Computed values

cubic SrF2 (Fm-3m, No. 225) by PET-OMAD, Reuss's bound at 300 K, on a structure that the potential relaxed and DFT didn't => bulk modulus 64 GPa [measured: bulk modulus = 71.3 GPa]